Calculated properties

[PBEsol] Re2Al (I4/mmm): density of states within about 0.2 eV of the Fermi level = 0.454 states/eV per atom, Drude plasma energy (mean over directions) = 4.876 eV, Drude plasma energy (in the basal plane) = 5.108 eV, Drude plasma energy (along c) = 4.375 eV, resistivity times mean free path, ρλ (mean over directions) = 11.84 10⁻¹⁶ Ω m², resistivity times mean free path, ρλ (in the basal plane) = 11.14 10⁻¹⁶ Ω m²
[PET-OMat-S (machine-learned potential)] Ta5Ru (C2/m), -3% uniaxial strain along [010]: volume = 17 Å³ per atom
[SevenNet-l3i5 (machine-learned potential)] Ba2WO4 (I4/mmm) (remark: doubtful: it relaxed to a cell whose proportions differ from the given one's by over 8%): volume = 17 Å³ per atom
[r2SCAN] GeSi5 (Imm2): energy of formation = 0.0 eV per atom
[PBEsol] SrZrCo2 (P4/mmm), on the lattice of CaZrCo2: calculated band gap = 0.0 eV
[PBEsol] Ru2GaGe (Fm-3m): volume = 13 Å³ per atom
[PET-MAD-S 1.6 (machine-learned potential)] Zr2VMo2 (R-3m): bulk modulus = 136 GPa
[evGW@r2SCAN] InGa4P5 (I-4m2): calculated band gap = 2.1 eV
[r2SCAN+D3(BJ)] CaZn2Al (R-3m): calculated band gap = 0.0 eV
[PET-MAD-S 1.6 (machine-learned potential)] TiVCSi (Pmm2) (remark: doubtful: the cell is unstable against strain in DFT): shear modulus (Hill average) = 70.68 GPa, Young's modulus (Hill average) = 184.3 GPa, Poisson's ratio (Hill average) = 0.304, longitudinal speed of sound in a polycrystal = 7.419 km/s, transverse speed of sound in a polycrystal = 3.939 km/s, elastic Debye temperature = 562.4 K
[r2SCAN] MgIrPtZn (F-43m): electron-phonon coupling constant λ = 0.128, electrons' mean free path at 300 K = 33.62 nm
[r2SCAN] Sr2CaPbTe4 (P2/m) (remark: without LO-TO splitting): top optical phonon = 174 cm⁻¹